Calculations on the (001) surface of GaHg2CsSe4 in I222, No. 23 (9.1 Å film) with HSE06 yield a mean distance to the nearest neighbour of 2.604 Å, a distance between the film's outermost nuclei of 7.985 Å and a shortest distance between two atoms of 2.430 Å.